Computed values

When Al4CaBaSe4Te4 (C222) is calculated with mBEEF (remark: doubtful: the cell and its end members may not have kept one structure), the alloy formation enthalpy from the Cccm parent compounds BaAl2Se2Te2 and CaAl2Se2Te2 is 2.805 meV atom⁻¹.